First-principles data

Calculations on Ti-site Nb (NbTi) in BaSrTiSe4 in P2_1/m, monoclinic (on 1 of 4 sublattice sites) with HSE06 yield a calculated widest gap near the Fermi level of 1.405 eV, a calculated gap between filled and empty levels of 1.109 eV, a net spin moment of the cell of 1 μB and a largest spin moment on one atom of 0.634 μB.
Calculations on the (1 0 0) surface plane of perovskite InCrO3 (thickness t = 5.4 Å) with PBEsol (remark: not the ground state) yield a magnetic moment of 0.59 μB/atom.
With SevenNet-l3i5 (machine-learned potential), we obtain for the neutral N interstitial (N_i) in BaTa5O8 in P4/m, tetragonal (28 atoms per supercell, pure elements as reference) a formation energy of -0.27 eV.
With PBEsol, we obtain for Zr3Co2PdAl3 in P-62m, hexagonal a volume of 16.0 Å³/atom.
With BEEF-vdW, we obtain for Cu-site Ni (NiCu) (next to 4 Cu, 2 Ge and 6 Zn) in Cu6Zn5Ge in P2/m, monoclinic (on 1 of 12 sublattice sites) a substitution energy of -0.43 eV.
Calculations on the (10-10) surface plane of Sc2Pd4ZnIn in R-3m, rhombohedral (thickness t = 6.5 Å) with HSE06 yield a work function of 3.68 eV.
With HSE06, we obtain for the (0 1 0) surface plane of PbCd2ZnSe4 in Cm, monoclinic (thickness t = 6.4 Å) a mean distance to the nearest neighbour of 2.533 Å, a distance between the film's outermost nuclei of 4.990 Å and a shortest distance between two atoms of 2.368 Å.
Calculations on ordered Sr0.25Ca0.75Cu in P3m1, trigonal with HSE06 yield a calculated band gap of 0.00 eV.
Calculations on LaSe2 in Immm, orthorhombic with HSE06 yield a calculated smallest direct gap of 2.083 eV.
With PBEsol, we obtain for the (10-10) surface plane of MgPb3S2Se2 in R-3m, rhombohedral (thickness t = 4.7 Å) a calculated smallest direct gap of 1.547 eV.
Calculations on Cu2ZnSnS4 in P-42c with evGW@r2SCAN yield a calculated widest gap near the Fermi level of 0.591 eV and a calculated gap between filled and empty levels of 0.591 eV.
With r2SCAN+D4, we obtain for K2B2S7 in P-1 a calculated widest gap near the Fermi level of 2.922 eV and a calculated gap between filled and empty levels of 2.922 eV.
Calculations on the (11-20) surface plane of SrHSBr in P6_3mc, hexagonal (thickness t = 4.7 Å) with r2SCAN yield a surface energy of 0.30 J/m2.
Calculations on Sr3Ca3Sn2Si in P-62c with GAM yield a volume of 35.3 Å³/atom.
With HSE12s, we obtain for the (11-20) surface plane of SrPt2Si in P6_222, hexagonal (thickness t = 4.1 Å) a work function of 3.09 eV.
With r2SCAN, we obtain for the (0 0 1) surface plane of SrMg2Rh in Cmcm, orthorhombic (thickness t = 16.0 Å) a density of states within about 0.2 eV of the Fermi level of 0.461 states/eV per atom.
With r2SCAN, we obtain for As substituting for Si in La2AlSi in Pmc21 (1 in 8) a density of states within about 0.4 eV of the Fermi level of 0.827 states/eV per atom.
Calculations on the (11-20) surface plane of Mg2RhSi in P6_3/mmc, hexagonal (thickness t = 10.4 Å) with PBEsol yield a density of states within about 0.2 eV of the Fermi level of 0.390 states/eV per atom.
Calculations on ZrTeSe4 in C2/m with r2SCAN+D3(BJ) yield a formation energy of -0.77 eV/atom.
With HSE06, we obtain for Pt-site Au (AuPt) (next to 11 Pt and 1 Ti) in TiPt8 in I4/mmm, tetragonal (Au doping level: 4.17%) a density of states within about 0.4 eV of the Fermi level of 0.653 states/eV per atom.
Calculations on Sc2CrH6 in Fm-3m, cubic with r2SCAN (remark: doubtful) yield a hole mass (harmonic mean over directions) of 3.237 m_e.
With PET-MAD-S 1.6 (machine-learned potential), we obtain for Pd5Ag4 in I4/mmm, tetragonal (remark: without LO-TO splitting) a highest zone-center phonon of 171 cm-1.
With r2SCAN, we obtain for a (110)-oriented film of Y5RuCu4 (thickness ~7 Å, Pd replacing the outermost Cu atoms) a work function of 3.40 eV.
Calculations on the (100) surface of InGa2As2Sb in I-4m2 (8.4 Å film) with PBEsol yield a surface energy of 0.56 J/m2.